Calculated properties

At the r2SCAN level, Mg at the Σ13 (510) symmetric tilt grain boundary about [001] in fcc Al (solute concentration at the boundary of 1 atom/1.22 nm²) (remark: not checked against measurements) shows a segregation energy to the free surface, referenced to a substitutional solute in bulk Al, without solute migration to another surface site after cleavage (negative favours segregation) of -0.31 eV.